First-principles data

PET-OMAD-S (machine-learned potential) gives the (010) facet of Al₂GaP₂As [Imm2, orthorhombic] (thickness t = 11.7 Å) a surface energy of 1.02 J/m2.
PET-OMat-S+D3(BJ) (machine-learned potential) predicts that ordered BiSbS₁.₅Te₁.₂₅Se₀.₂₅ [Pm, monoclinic] has a shear modulus (Hill average) of 13.54 GPa, a Young's modulus (Hill average) of 35.42 GPa, a highest zone-centre vibration of the computed cell of 227.0 cm⁻¹, an energy of mixing from Bi2Sb2S3Se3 and Bi2Sb2S3Te3 in the Cm structure of 6.208 meV/atom and a Poisson's ratio (Hill average) of 0.308.
LDA gives a neutral Se vacancy in zinc-blende ZnSe [F-43m] (32-atom cell, Se-rich) (remark: doubtful: it includes the strain energy of another functional's geometry) a formation energy of 4.30 eV.
PBE predicts that the (100) facet of ordered GaAs₀.₂Sb₀.₈ [Imm2, orthorhombic] (thickness t = 8.7 Å) has a surface energy of 0.46 J/m2.
HSE06@PBE predicts that Pb₃SSeTe [I4mm, tetragonal] has a calculated smallest direct gap of 0.499 eV.
LDA gives the (111) facet of nickel disilicide [Fm3̄m, cubic] (thickness t = 18.7 Å) a work function of 4.62 eV. In experiments on NiSi2 (Fm-3m), the work function is 5.03 eV.
PBEsol predicts that the (010) facet of Y₂Al₃SnSi [Cm, monoclinic] (thickness t = 10.3 Å) has a mean distance to the nearest neighbour of 2.723 Å, a distance between the film's outermost nuclei of 9.070 Å and a shortest distance between two atoms of 2.525 Å.
PBEsol predicts that the (010) surface of Sc4InN5 [Immm] (9.0 Å film) has a calculated smallest direct gap of 0.723 eV.
PBEsol gives the (010) surface of Pt2GeSi [P21/m] (7.3 Å film) a density of states within about 0.2 eV of the Fermi level of 0.376 states/eV per atom.
PBEsol gives the (100) facet of ordered W₀.₅Mo₀.₅GeSi [C2/m, monoclinic] (thickness t = 16.0 Å) a density of states within about 0.2 eV of the Fermi level of 0.443 states/eV per atom.
PBEsol gives Y₂BiSb₃O₈Br₂ [I4mm, tetragonal] a density of 6.686 g/cm³, a mean distance to the nearest neighbour of 2.315 Å, a lattice constant a of 5.371 Å, a lattice constant c of 17.91 Å, a mean distance from Bi to its 4 nearest neighbours of 2.270 Å and a mean distance from Sb to its 4 nearest neighbours of 2.147 Å.
AM05 gives the (112̄0) facet of AgInGe₂O₆ [R3̄, rhombohedral] (thickness t = 5.2 Å) an ionization potential of 5.62 eV.
BLYP gives ordered Hf₀.₅Zr₀.₅N [C2/m, monoclinic] a density of states within about 0.4 eV of the Fermi level of 0.319 states/eV per atom.
r²SCAN predicts that a neutral aluminum vacancy defect in Th₂AlH₄ [I4/mcm, tetragonal] (calculated in a cell of 42 atoms) has a mean outward shift of the defect site's first shell of neighbours of -0.021 Å and a largest shift of a host atom of 0.139 Å.
PBE predicts that Fe₃CuCo₄Mn₄Ni₄ [I4mm, tetragonal] has a density of states within about 0.4 eV of the Fermi level of 0.762 states/eV per atom, a spin polarisation near the Fermi level of -25.92 %, a largest spin moment on one atom of 3.303 μB and an energy of mixing from FeCoMnNi and CuCoMnNi in the P4mm structure of -14.01 meV/atom.
PBE predicts that a nanosheet of BiSbSeTe₂ (remark: doubtful) has an ionization potential of 4.95 eV.